LDA gives natroxalate (NaCO2) (+1% [010] uniaxial strain) (remark: doubtful) a hole effective mass mh* harmonically averaged over directions of 5.493 m0.
PBE gives α-alane (aluminum hydride) (-2.4% biaxial strain in (0001), no Poisson relaxation) (remark: doubtful) a hole effective mass mh* harmonically averaged over directions of 1.514 m0 and a ΔE vs. the undeformed cell of 1.745 meV per atom.
PBEsol predicts that trigonal InBN2 (space group #156) has a hole effective mass mh* harmonically averaged over directions of 0.377 m0.
PBE predicts that orthorhombic NbBiBa2O6 (space group #25) has a hole effective mass mh* harmonically averaged over directions of 0.897 m0.
PBE predicts that tetragonal ZrTiO4 (zirconium titanate) (space group #119) ((001) biaxial strain, ε = +2%) has a hole effective mass mh* harmonically averaged over directions of 2.486 m0, a ΔE vs. the undeformed cell of 7.824 meV per atom and an average in-plane normal stress (+ tensile, − compressive) of 4.749 GPa.
PBEsol predicts that tetragonal MgTa2O6 (magnesium tantalate) (space group #136) (+1.2% [001] uniaxial strain) has a hole effective mass mh* harmonically averaged over directions of 1.907 m0, a ΔE vs. the undeformed cell of 1.548 meV per atom and a σ (uniaxial, tension positive) of 3.794 GPa.
vdW-DF-cx predicts that rhombohedral Sc2PbB2O7 (space group #155) (remark: doubtful) has a hole effective mass mh* harmonically averaged over directions of 7.569 m0.
PBEsol gives monoclinic GaInO3 ((010) biaxial strain, ε = +3%) (remark: doubtful) a hole effective mass mh* harmonically averaged over directions of 4.787 m0.
PBEsol predicts that Cu2InGaO4 (space group P-3m1) (+2% uniaxial strain along [0001], other dimensions held) (remark: doubtful) has a hole effective mass mh* harmonically averaged over directions of 3.184 m0.
rev-vdW-DF2 predicts that monoclinic Ge8S3Se4Te (space group #6) has a hole effective mass mh* harmonically averaged over directions of 0.460 m0.
PBEsol gives monoclinic GeC3O8 (space group #5) a hole effective mass mh* harmonically averaged over directions of 2.056 m0, a shear modulus (VRH average) of 77.12 GPa, a modulus of elasticity (Hill average) of 180.5 GPa, a ν (Hill average) of 0.171 and a longitudinal acoustic velocity (polycrystalline average) of 7.256 km/s.
PBEsol predicts that tetragonal NbTaO5 (space group #107) (external pressure of 2 GPa) (remark: doubtful) has a hole effective mass mh* harmonically averaged over directions of 1.442 m0.
PBE+D3(BJ) gives rhombohedral Mo2Ta2O11 (space group #166) (+2.25% strain along [11-20], no Poisson relaxation) (remark: doubtful) a hole effective mass mh* harmonically averaged over directions of 2.422 m0.
rev-vdW-DF2 gives monoclinic Mo3WO12 (space group #6) (+4.5% biaxial strain in (001), no Poisson relaxation) a hole effective mass mh* harmonically averaged over directions of 2.184 m0, a ΔE vs. the undeformed cell of 36.47 meV per atom and an average in-plane normal stress (+ tensile, − compressive) of 8.930 GPa.
LDA gives monoclinic MnCl2 (manganese(II) chloride) (space group #12) (remark: doubtful) a hole effective mass mh* harmonically averaged over directions of 1.926 m0.
PBE gives tetragonal InSc2YN4 (space group #139) (-1.6% [110] uniaxial strain) (remark: doubtful) a hole effective mass mh* harmonically averaged over directions of 0.433 m0.